## Mn3Sn2Se2 in R-3m, #166, As replacing Sn (12-fold site), 1 in 8
PBEsol+DMFT results
largest screened d-shell local moment in the paramagnetic phase: 2.341 μ_B
max. d-shell μ_inst: 2.837 μ_B

## K2HfH6 in P-62m, #189, (10-10) slab, 5.4 Å film
DFT-r2SCAN results
CBM depth below vacuum: 0.35 eV

## CaAg2 in Imma, #74, Hf replacing Ca, 1 in 8
DFT (LDA) results
D(E) averaged from about 0.4 eV below to about 0.4 eV above EF: 0.517 states/eV per atom

## Hf5Ru6Sn in Immm
DFT-PBEsol results
D(E) averaged from about 0.4 eV below to about 0.4 eV above EF: 0.211 states/eV per atom

## NaSrAs in F-43m
DFT-HSE06 results
cell length a: 7.205 angstrom
theoretical density: 3.295 g/cm³
average nearest-neighbour interatomic distance: 3.120 angstrom
closest atom–atom distance: 3.120 angstrom

## KPbF2Br in Cmcm, #63, (100) slab, 11.9 Å film
DFT-r2SCAN results
CBM depth below vacuum: 2.02 eV

## Cd3S2Te in Imm2, #44, (010) slab, 19.3 Å film
DFT-HSE06 results
calculated direct band gap: 1.614 eV

## K2LiGaAs2 in Cmce, #64
GAM results
calculated band gap Eg: 0.83 eV

## KNaTaNbS6 in P1, #1
DFT-PBEsol results
remark: doubtful
Poisson's ratio (Voigt–Reuss–Hill average): 0.316
transverse wave speed cT in a polycrystalline solid: 1.928 km s⁻¹
Debye temperature derived from elastic moduli: 228.8 K

## Ba2MgAgAl4 in C2/m, #12
DFT-HSE06 results
vL (polycrystal): 4.295 km s⁻¹
transverse wave speed cT in a polycrystalline solid: 2.481 km s⁻¹
Debye temperature derived from elastic moduli: 268.1 K

## HfZr5GaSb2 in Amm2, #38
DFT-PBEsol results
average volume per atom: 21.2 Å3/atom

## Pt2Pd8Sn in C2/m, #12, (001) slab, 5.9 Å film
DFT-HSE06 results
calculated band gap Eg: 0.00 eV